A Ga atom (bonded to 4 O; 3.19 Å from the defect) at an O vacancy (charge 0; the missing O was bonded to 1 In, 1 Ga and 1 Zn; nearest metals Ga at 1.8 Å, In at 2.1 Å, Zn at 2.4 Å, Ga at 2.8 Å and Ga at 3.2 Å) in non-crystalline InGaZnO₄ was studied in LAK on r2SCAN geometries (remark: such values missed their lab check; a learned potential made the glass; it may ionize in a larger cell), where its quadrupole coupling C_Q of ⁷¹Ga equals -18.8 MHz.